Compound & Symmetry & Functional & Remark & Result \\
\hline
orthorhombic ScInN$_2$ & Pmma, #51 & DFT-PBEsol & - & m$_h$* (harmonic average over directions) 0.740 m₀; shear modulus (VRH average) 58.70 GPa; Young's modulus (Voigt–Reuss–Hill average) 156.6 GPa; Poisson's ratio (Voigt–Reuss–Hill average) 0.334; longitudinal wave velocity of the polycrystalline aggregate 6.486 km/s \\
scheelite-type CaMoO$_4$ & I4$_1$/a, #88 & DFT-PBEsol & doubtful & m$_h$* (harmonic average over directions) 2.087 m₀ \\
Ag2LiRhH6 & P-3m1 & optB88-vdW & - & m$_h$* (harmonic average over directions) 0.574 m₀; shear modulus (VRH average) 7.12 GPa; Young's modulus (Voigt–Reuss–Hill average) 20.04 GPa; elastic stiffness c11 66.88 GPa; elastic stiffness c12 56.41 GPa; elastic stiffness c13 9.33 GPa \\
monoclinic BiSbS$_2$Te & P2/m, #10 & vdW-DF2 & doubtful & m$_h$* (harmonic average over directions) 0.603 m₀ \\
tetragonal Ba$_4$GeS$_5$ & I4, #79 & MS1 & doubtful: the cell isn't fully relaxed & m$_h$* (harmonic average over directions) 1.878 m₀ \\
tetragonal Cd$_3$SnTe$_4$ & I$\bar{4}$2m, #121 & DFT-PBEsol & - & m$_h$* (harmonic average over directions) 0.587 m₀ \\
Cd2MgPbTeSSe2 & P1 & r2SCAN+rVV10 & doubtful & m$_h$* (harmonic average over directions) 0.729 m₀ \\
MgCuAgHfTe4 & I-4 & DFT-PBEsol & doubtful & m$_h$* (harmonic average over directions) 2.461 m₀ \\
tetragonal BeCdZn$_2$S$_4$ & I$\bar{4}$2m, #121 & DFT-r2SCAN & - & m$_h$* (harmonic average over directions) 0.555 m₀ \\
tetragonal MgAl$_2$Se$_4$ & P$\bar{4}$2m, #111 & EV93 & doubtful & m$_h$* (harmonic average over directions) 0.958 m₀ \\
orthorhombic In$_3$Ga$_2$AlAs$_6$ & C222, #21 & mBEEF & - & m$_h$* (harmonic average over directions) 0.096 m₀ \\
tetragonal K$_2$LiNbO$_4$ & I$\bar{4}$, #82 & MVS & doubtful & m$_h$* (harmonic average over directions) 5.500 m₀ \\
orthorhombic Sc$_4$YAlN$_6$ & Amm2, #38 & DFT-r2SCAN & - & m$_h$* (harmonic average over directions) 0.430 m₀ \\
orthorhombic Ag$_2$SiS$_2$Te & Imm2, #44 & DFT (LDA) & - & m$_h$* (harmonic average over directions) 0.231 m₀ \\
CsRbNa2S2 & P4mm & r2SCAN+D3(BJ) & - & m$_h$* (harmonic average over directions) 1.351 m₀ \\
monoclinic BeZn$_3$Hg$_2$S$_5$Se & Cm, #8 & DFT-PBEsol & - & m$_h$* (harmonic average over directions) 0.307 m₀; shear modulus (VRH average) 27.07 GPa; Young's modulus (Voigt–Reuss–Hill average) 71.82 GPa; Poisson's ratio (Voigt–Reuss–Hill average) 0.327; longitudinal wave velocity of the polycrystalline aggregate 4.304 km/s \\